First-principles data

crystal & symmetry & system & functional & result \\
\hline
Ba$_{3}$MgO & Pm-3m, #221 & sulfur substituting for oxygen, 1 out of 8 & TM & density of states within about 0.4 eV of the Fermi level 0.998 states/eV per atom \\
S$_{2}$Se$_{2}$VZr & P2/m, #10 & free-standing 2D crystal, 1-layer slab & rev-vdW-DF2 & work function 5.73 eV \\
Br$_{6}$Rb$_{2}$Zr (1 1 1) & Fm-3m, #225 & film thickness 6.1 Å & HSE06 & mean distance to the nearest neighbour 2.838 Å; distance between the film's outermost nuclei 3.044 Å; shortest distance between two atoms 2.631 Å \\
F$_{6}$PdZn & R-3, #148 & gallium substituting for zinc, 1 out of 4 & MACE-MPA-0 (machine-learned potential) & substitution energy -1.68 eV \\